Computed values

Crystal & System & Theory & Remark & E$_{vac}$ − E$_{CBM}$ [eV] \\
\hline
VOCl & 2D sheet, +2.4% in-plane biaxial strain & HSE06 & doubtful: this k-mesh is coarse for a metal & 4.83 \\
C$_{3}$NH$_{5}$I & 2D sheet, fixed C$_{3}$NH$_{5}$Br cell & r²SCAN+D3(BJ) & - & 2.84 \\
Sn$_{4}$Se$_{3}$Te & 2D sheet & r2SCAN & - & 3.24 \\
Ge$_{2}$SeTe & 2D sheet, -0.75% in-plane biaxial strain & HLE17 & doubtful & 4.34 \\
PbFI & 2D sheet & PBEsol & - & 4.26 \\
SnZnSe$_{2}$ & 2D sheet, +1.2% in-plane biaxial strain & PBEsol+D3(BJ) & doubtful & 4.06 \\
ordered GaTe$_{0.25}$Se$_{0.25}$S$_{0.5}$ & 2D sheet, uniaxial strain ε$_{xx}$ = +0.75%, x ∥ shortest lattice vector & HSE06+D3(BJ) & doubtful & 3.68 \\
AgF & 2D sheet, -2% in-plane biaxial strain & r2SCAN & - & 6.03 \\
NbSe$_{2}$Cl$_{2}$ & 2D sheet, -1% in-plane uniaxial strain perpendicular to the shortest lattice vector & HSE12 & - & 3.63 \\
Ge2Bi2S5 & sheet & revTPSS & - & 5.18 \\
ZrS$_{2}$ & 2D sheet & LDA & - & 5.53 \\
CdBr$_{2}$ & 2D sheet, fixed CdCl$_{2}$ cell & PBEsol & - & 3.58 \\
In2TeSe & sheet & HSEsol & doubtful & 4.22 \\
Cu$_{2}$BrI & 2D sheet & r2SCAN & doubtful & 3.19 \\
Ti$_{2}$SSe$_{3}$ & 2D sheet, fixed Sn$_{2}$SSe$_{3}$ cell & rSCAN & doubtful: the cells may differ in a second way, such as a distortion that only some of them made, so their differences needn't come from the stated change & 5.54 \\
USbAsO$_{6}$ & 2D sheet, +1% in-plane biaxial strain & r²SCAN+D3(BJ)+SOC & doubtful & 4.46 \\
Mo$_{2}$S$_{2}$SeTe & 2D sheet, +1.6% in-plane biaxial strain & LDA & doubtful & 4.60 \\
Sn3TeSeS4 & sheet & HSE06@PBE & doubtful & 4.85 \\
Hf$_{3}$TiS$_{8}$ & 2D sheet, +1.5% in-plane biaxial strain & r2SCAN & - & 5.65 \\
Sb$_{2}$S$_{3}$ & 2D sheet, uniaxial strain of +0.8% parallel to the shortest primitive vector & TPSS & - & 4.14 \\
BiSbTe$_{3}$ & 2D sheet, uniaxial strain of +1% parallel to the shortest primitive vector & HSEsol & - & 4.39 \\
Sn$_{2}$SeTe & 2D sheet, -1% in-plane biaxial strain & PBEsol & - & 3.50 \\
Bi$_{2}$O$_{2}$ClBr & 2D sheet & PBEsol & doubtful & 4.77 \\
SnGeO$_{4}$ & 2D sheet & HSE06 & - & 5.00 \\
As$_{2}$Se$_{3}$ & 2D sheet, +1.2% in-plane biaxial strain & HSE06@PBE & - & 4.40 \\
As$_{4}$S$_{3}$Te$_{3}$ & 2D sheet, -3% in-plane biaxial strain & r2SCAN & doubtful & 4.96 \\
HfSSe & 2D sheet & PBEsol & - & 5.03 \\
WMo$_{2}$S$_{6}$ & 2D sheet & MS2 & - & 4.38 \\
SnS$_{2}$ & 2D sheet & r2SCAN & - & 5.15 \\
HfSn$_{2}$S$_{6}$ & 2D sheet & PBEsol & - & 5.64 \\
Hf3TiSe8 & sheet & r2SCAN & - & 5.35 \\
ScSb$_{3}$Se$_{4}$Te$_{2}$ & 2D sheet, +1% in-plane uniaxial strain perpendicular to the shortest lattice vector & r2SCAN & doubtful & 4.76 \\